First-principles data

* monoclinic lithium tantalum niobium oxide (Li2TaNbO6) (space group C2): LAK (remark: doubtful: it includes the strain energy of another functional's geometry) ΔE_mix vs. C2/m LiNbO3 and C2/m LiTaO3 0.545 meV per atom